Co adatom on freestanding pristine 1H-WSe2 monolayer, biaxially stretched by 2% | r2SCAN+rVV10 (remark: not checked against measurements) | barrier to pass through the sheet from its deepest site 0.97 eV
Ge(110), with one H on each top Ge atom, recoil ejection of GeH from the surface, kick along the outward normal to the group GeH as a whole, which has 3 Ge-Ge bonds to the surface and whose Ge lies 1.26 Å below the highest atom, 1.36 nm² cell at 0 K | DFT (r2SCAN) (remark: this method missed its lab check on differences between elements' cohesive energies) | frozen-atom removal energy (to take neutral GeH far away with every atom frozen) 6.09 eV